Simulation summary

formula & space group & functional & mean distance from the Mg site to its 9 nearest neighbours [Å] \\
\hline
MgC2 & C2/m & PBEsol & 2.457 \\
magnesium zinc phosphide MgZnP & C2/m, No. 12 & HSE06 & 2.964 \\